First-principles data

Compound, Space group, Case, Method, Density of states N(E) averaged over approximately EF ± 0.2 eV [states/eV per atom]
Ir₂AgZn₅, I4/mmm, +1% [100] uniaxial strain, MS0, 0.401